Simulation summary

Compound; Symmetry; Case; Theory; Remark; Result
2-atom magnesium nucleus on the clean InP(110) surface; -; lowest flat-lying form; r2SCAN+rVV10; the flat form isn't level; "min. d(Mg–Mg), intracluster 3.12 Å; nearest-neighbor distance to a surface P atom 2.45 Å; net Bader charge of the cluster 3.11 e; sum of the Hirshfeld spin moments of the cluster atoms 0.0 Bohr magnetons; adhesion energy of the cluster to the support, without cluster relaxation energy (positive = attractive) 3.07 eV"
N(CH3)2* → CH3NCH2* + H* on D0₂₃-ZrAl3(110), Al-terminated; -; -; r2SCAN+rVV10//rev-vdW-DF2; the same calculation in rev-vdW-DF2 missed its lab check; activation energy from the adsorbed reactant 1.67 eV
hydroxylated α-Al2O3(1-102), with 4.1 terminal OH and 4.1 bridging OH per nm²; -; "surface O atom (bonded to 3 Al; 2.5 Å below the adsorbate-free surface's top heavy atom; one of 2 alike) beside intact adsorbed acetic acid, coverage 0.82 per nm²"; r2SCAN on r2SCAN+rVV10 geometries; a bond of the surface opens; "ground-state q_Bader(O) -1.64 e; Bader charge of O with the core hole (hole charge included) -0.92 e; peak-to-peak variation of the initial-state oxygen 1s shift among like atoms 0.33 eV"
amorphous HfO2 on amorphous SiO2; -; "Hf atom (bonded to 6 O at 1.98 to 2.20 Å; 3.7 Å from the defect's centre; 3.5 Å into the amorphous HfO2 from the interface) at interstitial H (charge +1; 4.0 Å into the amorphous HfO2 from the interface) in a stack"; r2SCAN ΔSCF on HSE06 geometries; "atoms' shifts narrowly missed their lab check; one small model of the interface; includes a wider rearrangement of the stack; the frozen core made Hf's shifts 21% too large in test molecules"; ΔEB(Hf 4f) relative to the same atom in the defect-free system 0.15 eV
β-Si3N4(0001) with 6.0 × 10¹⁴ NH2/cm² and 6.0 × 10¹⁴ NH/cm²; -; etch step (*N)2(*NH)Si(CH3) + HCl(g) → (*N)2(*NH)SiCl + CH4(g) (HCl replacing CH3), 1.50 nm² cell; HSE06-D3(BJ)//r2SCAN+rVV10 with a ωB97M-V cluster correction; "r2SCAN+rVV10 missed its lab check on barriers; a higher saddle may lie on the way; the saddle may be that of another motion"; "barrier height relative to the separated reactants 1.10 eV; reverse barrier from the adsorbed products 2.51 eV"
aqueous [Co(C6H12NO4)(H2O)2]⁺; -; "distorted octahedral, quartet, ligand bound by 2 alcohol OH, 1 amine N and 1 carboxyl O, protonated at coordinated alcohol O ×2; ligand, in any protonation state: bicinate"; B3LYP-D4/C-PCM with no outer waters; -; "O–H bond length of the H with the most positive partial charge 0.971 Å; ZPE correction 637.2 kJ mol⁻¹; CN of Co 6"
Mo (molybdenum); Im-3m; interstitial H paired with Ru substituting for Mo, 108-site supercell, 1.75 Å apart, sharing 2 host neighbours, H beside 3 Mo; r²SCAN; -; "change in total relaxation volume on association of the two defects 0.1 Å3; maximum displacement d_max of the host atoms 0.10 Å; partial charge on ruthenium from Bader analysis -0.74 e; d_min(Ru-Mo) 2.61 Å; Ru off-site displacement 0.30 Å; partial charge on hydrogen from Bader analysis -0.42 e"
quartz (silicon dioxide); P3221; Al on the Si site complexed with Ga on the Si site, charge -1, spin 1/2, about C1 symmetry, nucleus: Al with 4 O at 1.70 to 1.82 Å, part of the defect, 1.82 Å from the atom with the most spin; r2SCAN on HSE06 geometries; -; "e²qQ/h of ²⁷Al 11.0 MHz; Voronoi atomic spin population ρ -0.009 electrons"
missing O atom near the interface of amorphous Hf0.5Zr0.5O2 with amorphous SiO2; -; 1.2 Å into the amorphous Hf0.5Zr0.5O2 from interface 1, total charge 0, reaction: the O vacancy + H2 → 2 H on its cations; HISS; "one path at one site in one model; may include a change elsewhere in the stack; not checked against measurements"; reverse barrier 2.17 eV
cubic yttrium(III) oxide; Ia-3; N on the O site complexed with the H interstitial, charge 0, C1 symmetry, local vibrational mode: the highest of 3, mainly a stretch of N-H; r²SCAN; -; "anharmonic fundamental wavenumber without mode coupling 3127 cm-1; anharmonic wavenumber of the first overtone 6099 cm-1; anharmonically corrected fundamental band position after H-to-D exchange 2314 cm-1; frequency ratio r = ω_H/ωD including anharmonicity 1.351; relative anharmonic shift from the harmonic wavenumber -4.6 %"
bare Ru(0001) surface; -; band of the antisymmetric C-H stretch of CH3 bonded to three Ru (2 modes per cell) at the reacting site after the step SiMe3* → SiMe2* + Me* (earlier: SiMe3(NMe2) dissociates at its bond to NMe2), 1.0 nm² cell; r2SCAN+rVV10; "not checked against measurements; the product may have lower forms"; surface-normal component of the infrared intensity per cell 0.1 km/mol
transition state for diffusion of O into the Al-terminated θ-CuAl2(001) surface; -; the most weakly bound atom of an adsorbed layer of 5.5 O atoms/nm² (4 per cell), with the others left on the surface, between its most stable site up to 2.15 Å deep and that 2.15 to 5 Å deep; rev-vdW-DF2; -; "frequency ν of the softer of the two O vibrations perpendicular to the diffusion path, host held fixed 267 cm-1; wavenumber ν̃ of the higher of two localised O modes across the path in a static lattice 559 cm-1"
interstitial-type Zn defect near the boundary of non-crystalline HfO2 on non-crystalline InGaZn4O7; -; 7.1 Å into the amorphous InGaZn4O7 from interface 2, bonded to 4 O + 1 Zn at charge +2; TASK; "one site in one model; shallow levels aren't counted"; stable defect charge from VBM to CBM of amorphous InGaZn4O7 2 e
N migration along the Σ5 (310)[001] symmetric tilt grain boundary in fcc Rh; -; -; r²SCAN; this method missed its lab check; energy penalty for substitutional occupancy by N relative to its most stable state there 1.49 eV
dissociation step *CHNC → *CH + *CN on the (111) facet of Pt; -; -; harmonic transition-state theory on RPBE//rev-vdW-DF2; -; "log10 k_fwd (s⁻¹) at 200 °C 2.1; log10 k_fwd (s⁻¹) at 300 °C 4.0; log10 k_fwd (s⁻¹) at 400 °C 5.4; log10 of the reverse rate constant in s⁻¹ at 300 °C, per site at unit coverages 0.1"
surface reaction SiHCl3(a) → SiHCl2(a) + Cl(a) on the Si termination of Mo3Si(110) in the presence of 8.9 preadsorbed Si atoms per nm²; -; 1.35 nm² cell; r2SCAN+rVV10//rev-vdW-DF2; not checked against measurements; ΔEr (each adsorbed species calculated separately) -1.04 eV